Calculated properties

Task: estimate the MS0 result for B$_\text{S}^{0}$ (site 3 of 6) in Ag$_{9}$BS$_{6}$ (P1, No. 1) (supercell size: 32 atoms, reference: pure elements) (remark: doubtful: it includes the strain energy of another functional's geometry).
Answer: formation energy 2.52 eV